GdLiO8W2 in P-1
functional: r2SCAN
electric field gradient (EFG) Vzz at lithium nuclei: -0.23 ×10²¹ V/m²
quadrupole asymmetry parameter for lithium: 0.67
absolute value of the nuclear quadrupole coupling constant of lithium: 0.219 MHz
frequency of the uppermost Li NQR line: 0.117 MHz
electric field gradient (EFG) Vzz at gadolinium nuclei: -6.60 ×10²¹ V/m²
quadrupole asymmetry parameter for gadolinium: 0.73

Ni9Sb2W in P4/mmm
functional: r2SCAN
electric field gradient (EFG) Vzz at tungsten nuclei: 6.42 ×10²¹ V/m²
quadrupole asymmetry parameter for tungsten: 0.00
electric field gradient (EFG) Vzz at antimony nuclei: 3.32 ×10²¹ V/m²
quadrupole asymmetry parameter for antimony: 0.00
absolute value of the nuclear quadrupole coupling constant of antimony: 43.7 MHz
frequency of the uppermost Sb NQR line: 13.1 MHz

NiP2W in P63/mmc
functional: r2SCAN
electric field gradient (EFG) Vzz at phosphorus nuclei: 1.40 ×10²¹ V/m²
quadrupole asymmetry parameter for phosphorus: 0.00

As2GaLiO7 in C2
functional: r2SCAN
electric field gradient (EFG) Vzz at lithium nuclei: 0.196 ×10²¹ V/m²
quadrupole asymmetry parameter for lithium: 0.71
absolute value of the nuclear quadrupole coupling constant of lithium: 0.189 MHz
frequency of the uppermost Li NQR line: 0.102 MHz
electric field gradient (EFG) Vzz at gallium nuclei: 1.59 ×10²¹ V/m²
quadrupole asymmetry parameter for gallium: 0.16